{"formula": "Si on C's site near the interface of SiO2 on 4H-SiC(11-20)", "case": "0.3 Å into the 4H-SiC from interface 2, at a site bonded to 1 O + 3 Si", "xc": "HSE06 hybrid DFT", "remark": "one site in one model; one charge is only metastable; includes a wider rearrangement of the stack; this method missed its lab check", "transition level above valence band of 4H-SiC (0/-2) [eV]": 3.40, "transition level below conduction band of 4H-SiC (0/-2) [eV]": -0.26, "transition level above valence band of amorphous SiO2 (0/-2) [eV]": 5.50, "transition level below conduction band of amorphous SiO2 (0/-2) [eV]": 1.97}